r2SCAN+U fit to orders gives Li2Fe4O7 [P21] (transition: Néel) a Curie–Weiss temperature Θ$_{CW}$ from exchange parameters fitted to magnetic orderings of -1357 K.
r2SCAN predicts that NbW$_{3}$B$_{2}$ [Fmm2, #42] has a net magnetization of 0.00 Bohr magnetons per atom.